Simulation summary

formula	space group	method	result
Pa₃Pt	#132	DFT-r2SCAN	density 15.83 g/cm^3; E_coh 6.40 eV per atom; N(EF) 1.772 per eV per atom
lead-tin yellow type I (Pb₂SnO₄)	#135	DFT-r2SCAN	density 8.06 g/cm^3; formation energy ΔEcp relative to the most competing phases -24 meV per atom; E_coh 4.43 eV per atom
BaHf₂N₃	#63	DFT-r2SCAN	density 9.06 g/cm^3; formation energy ΔEcp relative to the most competing phases 130 meV per atom; E_coh 6.41 eV per atom; N(EF) 0.29 per eV per atom
SrHf(BO3)2	R-3	DFT-r2SCAN	density 5.26 g/cm^3; formation energy ΔEcp relative to the most competing phases -18 meV per atom; E_coh 6.95 eV per atom